Calculations on Ba$_{3}$SiSe$_{3}$SO (#8) with WC (remark: doubtful: it includes the strain energy of another functional's geometry) yield an energy relative to the composition-weighted average of Ba$_{3}$SiS$_{4}$O and Ba$_{3}$SiSe$_{4}$O in their R3m forms of -3.040 meV atom⁻¹.